Computed values

Compound  Case  Theory  Result
gaseous SeMe(NHMe)  name: methyl(methylamido)selenium  ωB97X-D3(BJ)  Se-C distance (center to ligand) 1.945 Å; Se-N distance 1.830 Å; C-Se-N angle 102 degrees
gaseous SeEt2⁺  doublet, cation of: diethylselenium  ωB97X-D3(BJ)  Se-C distance (center to ligand) 1.927 Å; C-Se-C angle 100 degrees
gaseous SeMe(NEtMe)  -  PBE0-D3(BJ)  Se-C distance (centre to ligand) 1.951 Å; Se-N distance (centre to ligand) 1.843 Å; intrinsic atomic orbital charge on the central Se 0.29 e; Bader charge on the central Se 0.45 e
gaseous SeMe(OMe)  -  PBE0-D3(BJ)  Se-C distance (centre to ligand) 1.934 Å; Se-O distance (centre to ligand) 1.797 Å; intrinsic atomic orbital charge on the central Se 0.42 e; Bader charge on the central Se 0.58 e